r2SCAN on r2SCAN+rVV10 geometries run on clean (0001) surface of ruthenium, surface Ru atom (bonded to 9 Ru, and to Cl of the adsorbate; level with the adsorbate-free surface's top heavy atom; one of 6 alike) beside reacted Cl2 (split into 2 × Cl (on Ru)), coverage = 0.99/nm2 (remark: other products may be lower) finished: Bader charge of Ru (ground state) = 0.08 e, Bader charge of Ru (with the core hole, counting its charge) = -0.20 e, range of the initial-state Ru 3d5/2 shifts over the like atoms (highest less lowest) = 0.11 eV